First-principles data

r²SCAN predicts that a Zn atom (bonded to 3 O and 1 H; to 3 O without the defect; 1.75 Å from the defect) at an O vacancy holding one H (charge -1; as H on metal; the missing O was bonded to 4 Zn; nearest metals Zn at 1.4 Å, Zn at 1.6 Å, Zn at 1.8 Å, Zn at 2.2 Å and Zn at 3.6 Å) in amorphous gallium zinc oxide with an atomic Ga:Zn ratio of 1:5 (remark: not checked against measurements; a learned potential made the glass; metals trap two of the electrons, and in HSE06 such forms are almost never as stable as charge +1; without the cell's charged background, about 0.2 eV higher per unit of positive charge; with the core hole its sign may differ) has an initial-state Zn 1s binding energy relative to the average for zinc in the defect-free film of 0.24 eV and a ΔEB(Zn 1s, initial state) with respect to the same site in the defect-free cell of -0.41 eV. r²SCAN gives a Zn atom (bonded to 4 O; to 5 O without the defect; 3.29 Å from the defect) at interstitial H (charge -1; as H on metal; nearest metals Zn at 1.7 Å, In at 2.0 Å, Zn at 2.4 Å, Ga at 3.2 Å and In at 3.2 Å) in amorphous In-Ga-Zn oxide (In:Ga:Zn = 4:2:3) (remark: not checked against measurements; a learned potential made the glass; usually not the lowest form at this charge; without the cell's charged background, about 0.2 eV higher per unit of positive charge; with the core hole its sign may differ) an initial-state Zn 1s binding energy relative to the average for zinc in the defect-free film of -0.33 eV and a ΔEB(Zn 1s, initial state) with respect to the same site in the defect-free cell of -0.12 eV. r²SCAN predicts that a Zn atom (bonded to 3 O; to 4 O without the defect; 1.52 Å from the defect) at an O vacancy (charge 0; the missing O was bonded to 1 Ga and 3 Zn; nearest metals Zn at 1.5 Å, Ga at 1.6 Å, Zn at 2.2 Å, Zn at 2.6 Å and Zn at 2.8 Å) in amorphous mixed oxide of indium, gallium and zinc in the atomic proportions 1:1:4 (remark: not checked against measurements; a learned potential made the glass; includes a lasting rearrangement of the glass; with the core hole its sign may differ) has an initial-state Zn 1s binding energy relative to the average for zinc in the defect-free film of 0.61 eV and a ΔEB(Zn 1s, initial state) with respect to the same site in the defect-free cell of 0.66 eV. r²SCAN predicts that a Zn atom (bonded to 4 O; 2.68 Å from the defect) at an O vacancy holding one H (charge -1; as H on metal; the missing O was bonded to 3 In; nearest metals In at 1.6 Å, In at 2.1 Å, In at 2.2 Å, Ga at 2.9 Å and Ga at 3.5 Å) in a-InGaZnO4 model prepared by cooling at 3 K/ps (remark: not checked against measurements; a learned potential made the glass; metals trap two of the electrons, and in HSE06 such forms are almost never as stable as charge +1; without the cell's charged background, about 0.2 eV higher per unit of positive charge; with the core hole its sign may differ) has an initial-state Zn 1s binding energy relative to the average for zinc in the defect-free film of 0.56 eV and a ΔEB(Zn 1s, initial state) with respect to the same site in the defect-free cell of 0.08 eV. r²SCAN gives a Zn atom (bonded to 4 O; 3.89 Å from the defect) at an O vacancy holding one H (charge -1; as H on metal; the missing O was bonded to 3 In and 1 Ga; nearest metals Ga at 1.6 Å, In at 2.2 Å, In at 2.4 Å, In at 2.5 Å and Ga at 3.4 Å) in amorphous mixed oxide of indium, gallium and zinc in the atomic proportions 2:1:2 (remark: not checked against measurements; a learned potential made the glass; it may ionize in a larger cell; metals trap two of the electrons, and in HSE06 such forms are almost never as stable as charge +1; includes a lasting rearrangement of the glass; without the cell's charged background, about 0.2 eV higher per unit of positive charge; with the core hole its sign may differ) an initial-state Zn 1s binding energy relative to the average for zinc in the defect-free film of -0.11 eV and a ΔEB(Zn 1s, initial state) with respect to the same site in the defect-free cell of -0.45 eV. r²SCAN gives a Zn atom (neighbours O at 1.95, 1.97, 2.03 and 2.04 Å; nearest metal Zn at 2.87 Å) in amorphous indium zinc oxide with an atomic In:Zn ratio of 1:3 (non-defective cell, melt-quench realization 1) (remark: not checked against measurements; a learned potential made the glass) an initial-state Zn 1s binding energy relative to the average for zinc in the defect-free film of 0.19 eV. r²SCAN predicts that a Zn atom (bonded to 4 O; 3.88 Å from the defect) at interstitial H (charge +1; as a hydroxyl; nearest metals Zn at 2.4 Å, Zn at 2.5 Å, Zn at 2.7 Å, Ga at 2.9 Å and In at 2.9 Å) in amorphous In-Ga-Zn oxide (In:Ga:Zn = 1:3:6) (remark: not checked against measurements; a learned potential made the glass; without the cell's charged background, about 0.2 eV higher per unit of positive charge; with the core hole its sign may differ) has an initial-state Zn 1s binding energy relative to the average for zinc in the defect-free film of -0.58 eV and a ΔEB(Zn 1s, initial state) with respect to the same site in the defect-free cell of 0.01 eV. r²SCAN gives a Zn atom (bonded to 5 O; 2.57 Å from the defect) at interstitial H (charge -1; as a hydroxyl; nearest metals Zn at 2.5 Å, Zn at 2.5 Å, Zn at 2.6 Å, In at 2.7 Å and In at 2.7 Å) in amorphous mixed oxide of indium, gallium and zinc in the atomic proportions 2:1:3 (remark: not checked against measurements; a learned potential made the glass; metals trap two of the electrons, and in HSE06 such forms are almost never as stable as charge +1; includes a lasting rearrangement of the glass; without the cell's charged background, about 0.2 eV higher per unit of positive charge; with the core hole its sign may differ) an initial-state Zn 1s binding energy relative to the average for zinc in the defect-free film of -0.07 eV and a ΔEB(Zn 1s, initial state) with respect to the same site in the defect-free cell of 0.00 eV. r²SCAN predicts that a Zn atom (bonded to 5 O; 2.27 Å from the defect) at interstitial H (charge -1; as a hydroxyl; nearest metals Zn at 2.3 Å, In at 2.4 Å, In at 2.7 Å, In at 2.8 Å and In at 3.0 Å) in amorphous mixed oxide of indium, gallium and zinc in the atomic proportions 3:1:2 (remark: not checked against measurements; a learned potential made the glass; metals trap two of the electrons, and in HSE06 such forms are almost never as stable as charge +1; includes a lasting rearrangement of the glass; without the cell's charged background, about 0.2 eV higher per unit of positive charge; with the core hole its sign may differ) has an initial-state Zn 1s binding energy relative to the average for zinc in the defect-free film of -0.10 eV and a ΔEB(Zn 1s, initial state) with respect to the same site in the defect-free cell of 0.34 eV. r²SCAN gives a Zn atom (bonded to 5 O; 3.37 Å from the defect) at interstitial H (charge -1; as H on metal; nearest metals Zn at 1.7 Å, In at 2.1 Å, Zn at 2.3 Å, Ga at 2.6 Å and In at 3.2 Å) in amorphous mixed oxide of indium, gallium and zinc in the atomic proportions 1:1:2 (remark: not checked against measurements; a learned potential made the glass; usually not the lowest form at this charge; without the cell's charged background, about 0.2 eV higher per unit of positive charge; with the core hole its sign may differ) an initial-state Zn 1s binding energy relative to the average for zinc in the defect-free film of -0.34 eV and a ΔEB(Zn 1s, initial state) with respect to the same site in the defect-free cell of -0.06 eV. r²SCAN predicts that a Zn atom (bonded to 4 O; 3.06 Å from the defect) at an O vacancy holding two H (charge +2; as one H on metal and a hydroxyl; the missing O was bonded to 4 In; nearest metals In at 1.9 Å, In at 2.2 Å, In at 2.3 Å, In at 2.3 Å and Zn at 3.5 Å) in amorphous In-Zn oxide (In:Zn = 1:1) (remark: not checked against measurements; a learned potential made the glass; without the cell's charged background, about 0.2 eV higher per unit of positive charge; with the core hole its sign may differ) has an initial-state Zn 1s binding energy relative to the average for zinc in the defect-free film of 0.27 eV and a ΔEB(Zn 1s, initial state) with respect to the same site in the defect-free cell of 0.00 eV. r²SCAN predicts that a Zn atom (bonded to 4 O; 1.90 Å from the defect) at an O vacancy holding one H (charge -1; as H on metal; the missing O was bonded to 1 In, 1 Ga and 2 Zn; nearest metals Zn at 1.9 Å, Ga at 1.9 Å, In at 2.2 Å, Zn at 2.3 Å and Zn at 3.4 Å) in amorphous mixed oxide of indium, gallium and zinc in the atomic proportions 5:1:6 (remark: not checked against measurements; a learned potential made the glass; it may ionize in a larger cell; metals trap two of the electrons, and in HSE06 such forms are almost never as stable as charge +1; without the cell's charged background, about 0.2 eV higher per unit of positive charge; with the core hole its sign may differ) has an initial-state Zn 1s binding energy relative to the average for zinc in the defect-free film of 0.26 eV and a ΔEB(Zn 1s, initial state) with respect to the same site in the defect-free cell of 0.22 eV. r²SCAN gives a Zn atom (bonded to 5 O; 3.14 Å from the defect) at interstitial H (charge +1; as a hydroxyl; nearest metals Ga at 2.5 Å, Zn at 2.6 Å, In at 2.8 Å, In at 2.8 Å and In at 3.0 Å) in amorphous mixed oxide of indium, gallium and zinc in the atomic proportions 2:2:1 (remark: not checked against measurements; a learned potential made the glass; without the cell's charged background, about 0.2 eV higher per unit of positive charge; with the core hole its sign may differ) an initial-state Zn 1s binding energy relative to the average for zinc in the defect-free film of 0.01 eV and a ΔEB(Zn 1s, initial state) with respect to the same site in the defect-free cell of 0.08 eV. r²SCAN gives a Zn atom (bonded to 4 O; 2.34 Å from the defect) at interstitial H (charge -1; as H on metal; nearest metals Zn at 1.7 Å, Ga at 1.7 Å, Zn at 2.3 Å, Zn at 2.7 Å and Ga at 3.1 Å) in amorphous mixed oxide of indium, gallium and zinc in the atomic proportions 4:1:1 (remark: not checked against measurements; a learned potential made the glass; usually not the lowest form at this charge; without the cell's charged background, about 0.2 eV higher per unit of positive charge; with the core hole its sign may differ) an initial-state Zn 1s binding energy relative to the average for zinc in the defect-free film of -0.18 eV and a ΔEB(Zn 1s, initial state) with respect to the same site in the defect-free cell of 0.08 eV. r²SCAN predicts that a Zn atom (bonded to 5 O; 3.75 Å from the defect) at an O vacancy holding one H (charge +1; as H on metal; the missing O was bonded to 2 In and 1 Zn; nearest metals In at 1.9 Å, In at 2.2 Å, Zn at 3.0 Å, Ga at 3.2 Å and In at 3.7 Å) in amorphous mixed oxide of indium, gallium and zinc in the atomic proportions 3:1:1 (remark: not checked against measurements; a learned potential made the glass; includes a lasting rearrangement of the glass; without the cell's charged background, about 0.2 eV higher per unit of positive charge; with the core hole its sign may differ) has an initial-state Zn 1s binding energy relative to the average for zinc in the defect-free film of 0.02 eV and a ΔEB(Zn 1s, initial state) with respect to the same site in the defect-free cell of -0.11 eV.